Compound  Space group  System  Functional  Remark  Result
wurtzite GaN  -  N-site Si (Si_N), overall spin moment 1 μB when the defect charge is +2, 2 μB when it is +1, metastable arrangement when it is +2  HSE06 + one-dimensional multiphonon theory  one charge is never the lowest (negative U); the same atoms are lower as another defect; the carrier changes its orbital on the way; from an extrapolated curve; other routes probably dominate; such values missed their lab check badly, and real capture can be far faster  σp (direct multiphonon, 300 K, q = +1) 1.7e-19 cm²; σp (direct multiphonon, 150 K, q = +1) 4.2e-20 cm²; σp (direct multiphonon, 450 K, q = +1) 2.9e-19 cm²; Cp (300 K, direct multiphonon capture, defect charge q = +1 before capture) 1.7e-12 cm³/s; thermal activation energy of σp near 300 K, hole capture by the defect in charge state +1 0.04 eV
monoclinic HfO2  P21/c  interstitial H next to interstitial H, net spin 1 μB at charge +1 and 0 μB at charge 0, in a metastable form at charge +1  DD-r2SCAN + one-dimensional multiphonon theory with HSE06 coupling  one charge is never the lowest (negative U); one vibration describes it poorly; the host also self-traps holes; from an extrapolated curve; other routes probably dominate; such values missed their lab check badly, and real capture can be far faster  σp (direct multiphonon, 300 K, q = 0) 1.3e-17 cm²